DFT results

Task: estimate the EAM (force field) result for MoW in P4/nmm (2 + 2 superlattice).
Answer: bulk modulus 291 GPa

Q: What does PET-OMAD-S (machine-learned potential) give for tetragonal Mg2Ag2AsP in P4/nmm, #129 (superlattice, 2/2 stacking)?
A: The bulk modulus is 76 GPa.